In the lab, SiO2 (amorphous) shows an electron affinity of 0.9 eV (298 K).
Q: What does HSE06 give for a (100) slab of low cristobalite (silicon(IV) oxide) (t_film = 10.1 Å)?
A: The electron affinity is 4.70 eV.

Q: What does rSCAN give for a (010) slab of orthorhombic ordered Sn0.25Si0.75 (Fmm2, no. 42) (4.8 Å thick hydrogen-passivated film)?
A: The ionization energy is 5.20 eV.

Q: What does PBEsol give for Ba2CaHf3O9 (Amm2)?
A: The calculated band gap is 3.58 eV.

Q: What does LDA give for a (110) slab of orthorhombic Si4TiV (F222, no. 22) (t_film = 4.1 Å) (remark: doubtful: it includes the strain energy of another functional's geometry)?
A: The surface energy is 2.47 J/m2.

Task: estimate the PBEsol result for the (11-20) surface of ZnPtAs2 (R3m) (6.0 Å film).
Answer: surface energy 0.48 J/m2

Task: estimate the r²SCAN result for P substituting for Te (site 2 of 3) in Cd2Zn4S3Te3 (Cm) (1 in 9) (remark: doubtful).
Answer: substitution energy 1.01 eV

Task: estimate the MACE-MPA-0 (machine-learned potential) result for rhombohedral ordered Sn0.5Ge0.2Si0.3 (R3m, no. 160).
Answer: elastic constant C44 13.33 GPa, Poisson's ratio (Hill average) 0.363 and Vickers hardness (empirical estimate) 2.543 GPa

Experimentally, PbS (Fm-3m) has an ionisation energy of 5 eV (photoemission threshold).
Task: estimate the HSE06 result for a (001) slab of galena (lead monosulfide) (t_film = 9.0 Å).
Answer: ionization energy 4.88 eV